Task: estimate the PBEsol on HSE06 geometries result for the Sn-Cu pair (Sn$_{Hf}$–Cu$_{i}$) in monoclinic HfO$_2$ (charge +2, spin 1/2, about C1 symmetry, nucleus: O with 1 Cu at 1.91 Å, 2 Hf at 2.15 to 2.21 Å and 1 Sn at 2.17 Å, 1.91 Å from the atom with the most spin).
Answer: a$_{iso}$(¹⁷O) -26.2 MHz, anisotropic ¹⁷O hyperfine coupling constant b (A∥ = a + 2b) -19.2 MHz and net spin within the atom's Voronoi cell 0.114 electrons

Q: What does DD-PBE0 on HSE06 geometries give for Y on Zr's site in monoclinic ZrO2 (space group P21/c) (charge +1, spin 1, about C1 symmetry, nucleus: O with 3 Zr at 2.09 to 2.40 Å and 1 O at 2.26 Å, 2.68 Å from the atom with the most spin) (remark: a lower, rearranged state exists)?
A: The a$_{iso}$(¹⁷O) is -31.1 MHz, the anisotropic ¹⁷O hyperfine coupling constant b (A∥ = a + 2b) is -35.4 MHz, the C$_Q$(¹⁷O) is -7.50 MHz and the net spin within the atom's Voronoi cell is 0.539 electrons.